Pd29Se4 (#99) by DFT (LDA) → E_form -0.1 eV per atom
Ca2Lu2O5 (#166) by hybrid DFT (HSE06) → E_form -3.2 eV per atom
AuScS2 (#166) by hybrid DFT (HSE06) → E_form -1.4 eV per atom
Cu3Cr2IrO6 (#12) by DFT (r2SCAN) → E_form -1.4 eV per atom
Cu6RhO8 (P-1) by DFT (r2SCAN) → E_form -0.7 eV per atom
Cu3Ga3Si5P8S4 (#5) by hybrid DFT (HSE06) → E_form -0.5 eV per atom
Ge3Sb4O12 (#220) by hybrid DFT (HSE06) → E_form -1.5 eV per atom
Ta2Ni4Ir3Al6 (#166), spin-unpolarized by DFT (r2SCAN) → E_form -0.7 eV per atom
MoAuB2 (P3m1) by DFT (r2SCAN) → E_form -0.1 eV per atom
AcAgO3 (Pnma) by DFT (r2SCAN) → E_form -1.9 eV per atom
GaAl2Se3 (#12) by r2SCAN+D4 → E_form -0.8 eV per atom
Na2Sn3O7 (#2) by r2SCAN+rVV10 → E_form -1.9 eV per atom
Cu2InGaS4 (#82) by r2SCAN+rVV10 → E_form -0.7 eV per atom
BiTeO4 (Cc) by DFT (r2SCAN) → E_form -1.2 eV per atom
actinium(III) oxide (Ac2O3) (#167) by hybrid DFT (HSE06) → E_form -3.4 eV per atom
TiW2Cd (#129) by DFT (r2SCAN) → E_form 0.0 eV per atom